Calculated properties

When Ba2NCl (R-3m) is calculated with r2SCAN+rVV10, the gravimetric heat capacity at constant volume (298 K) is 0.294 J/g·K.
We ran DFT (r2SCAN) on CuLaOSe (P4/nmm) and found that its gravimetric heat capacity at constant volume (298 K) is 0.307 J/g·K.
When InAl2N3 (indium aluminum nitride) (Cmc21) is calculated with DFT (r2SCAN), the gravimetric heat capacity at constant volume (298 K) is 0.468 J/g·K.
When C12H24Cl2CuMn2N4O8 (P-1) is calculated with r2SCAN+rVV10, the gravimetric heat capacity at constant volume (298 K) is 0.896 J/g·K.
We ran DFT (r2SCAN) on dolomite-type SrMgC2O6 and found that its gravimetric heat capacity at constant volume (298 K) is 0.673 J/g·K.
When GaSrGeH (P3m1) is calculated with DFT (r2SCAN), the gravimetric heat capacity at constant volume (298 K) is 0.332 J/g·K.
When Ru2HfSi (ruthenium hafnium silicide) (Fm-3m) is calculated with DFT (r2SCAN), the gravimetric heat capacity at constant volume (298 K) is 0.224 J/g·K.
When VOBr (Pmmn) is calculated with r2SCAN+U+rVV10, the gravimetric heat capacity at constant volume (298 K) is 0.426 J/g·K.
When Ag2GaAlTe4 (I-4) is calculated with r2SCAN+rVV10, the gravimetric heat capacity at constant volume (298 K) is 0.232 J/g·K.
We ran DFT (r2SCAN) on SnB5O7F3 (Cmc21) and found that its gravimetric heat capacity at constant volume (298 K) is 0.652 J/g·K.
When NaInO2 (R-3m) is calculated with DFT (r2SCAN), the gravimetric heat capacity at constant volume (298 K) is 0.489 J/g·K.
When Cd4TeSeS2 (I-42m) is calculated with r2SCAN+rVV10, the gravimetric heat capacity at constant volume (298 K) is 0.263 J/g·K.
When BaThP2O8 (C2/c) is calculated with DFT (r2SCAN), the gravimetric heat capacity at constant volume (298 K) is 0.364 J/g·K.
When ZnCdSi2P4 (I-4) is calculated with DFT (r2SCAN), the gravimetric heat capacity at constant volume (298 K) is 0.470 J/g·K.
We ran r2SCAN+rVV10 on Hf2TiS6 (hafnium titanium sulfide) (C2/m) and found that its gravimetric heat capacity at constant volume (298 K) is 0.338 J/g·K.
We ran r2SCAN+rVV10 on GeTe2 (I-42d) and found that its gravimetric heat capacity at constant volume (298 K) is 0.219 J/g·K.
When Co7O12As2 (Imma) is calculated with r2SCAN+U, the gravimetric heat capacity at constant volume (298 K) is 0.530 J/g·K.
We ran r2SCAN+rVV10 on Cs2Hg3Ge2S8 (P-1) and found that its gravimetric heat capacity at constant volume (298 K) is 0.271 J/g·K.
When AgNd3SiSe7 (P63) is calculated with r2SCAN+rVV10, the gravimetric heat capacity at constant volume (298 K) is 0.252 J/g·K.
When tavorite-type LiNiSO4F is calculated with r2SCAN+U, the gravimetric heat capacity at constant volume (298 K) is 0.753 J/g·K.
We ran DFT (r2SCAN) on Nd3TaO7 (C2221) and found that its gravimetric heat capacity at constant volume (298 K) is 0.305 J/g·K.
We ran DFT (r2SCAN) on Ag2PbGeS4 (Ama2) and found that its gravimetric heat capacity at constant volume (298 K) is 0.297 J/g·K.
We ran r2SCAN+rVV10 on CdI2-type SiS2 (P-3m1) and found that its gravimetric heat capacity at constant volume (298 K) is 0.671 J/g·K.
When BeTe (beryllium telluride) (R-3m) is calculated with r2SCAN+rVV10, the gravimetric heat capacity at constant volume (298 K) is 0.311 J/g·K.